First-principles data

Q: What does rev-vdW-DF2//r²SCAN+rVV10 give for Si(OEt)4 adsorbed on bare Si(100), with buckled dimers (p(2×2)) (coverage 0.85 per nm², reacted: split into SiC6H15O3 (on Si) and C2H5O (on Si), 1 Si-O and 1 C-H bonds opened and 1 Si-H bond formed) (remark: the same calculation in r2SCAN+rVV10 missed its lab check; other products may be lower)?
A: The reactive adsorption energy from the gas (negative if exothermic) is -2.14 eV.